Simulation summary

r2SCAN gives CuNb$_5$ (P4/mmm, No. 123) a volume of 17.0 Å³ per atom.

PBEsol gives Cu$_4$Pt$_3$ (R3m, No. 160) a volume of 13.2 Å³ per atom.